* ZrSrTeO6 in P312: GGA-PBEsol electron effective mass m* 0.56 m_0
* L12 Mn3Ge, -2% biaxial strain in the (001) plane: HSEsol (remark: doubtful) minimum optical phonon frequency ω_min at the Γ point (imaginary modes negative) 157.4 cm^-1
* palladium selenide (Pd3Se2) in R32, at 5 GPa: rSCAN mean density of states in a window of roughly ±0.2 eV centred on E_F 0.347 states/eV per atom
* Ta-Nb-Pd compound TaNbPd3 in Cmcm: AM05 (remark: doubtful: it includes the strain energy of another functional's geometry) E_f -0.34 eV/atom
* Ti4Si3Ge in Cmmm: PET-MAD-S 1.6 (machine-learned potential) minimum optical phonon frequency ω_min at the Γ point (imaginary modes negative) 102.3 cm^-1
* HSbS2 in C2/m, +1.6% biaxial strain in the (010) plane: BEEF-vdW average volume per atom 24.8 A^3/atom
* gallium silver telluride (GaAgTe4) in P2/m, at 1 GPa: GGA-PBEsol (remark: without LO-TO splitting) highest phonon wavenumber at q = 0 (without LO–TO splitting) 163 cm^-1
* Y3ScO6 in R-3, +2% uniaxial strain along [11-20]: r2SCAN+D3(BJ) average volume per atom 14.1 A^3/atom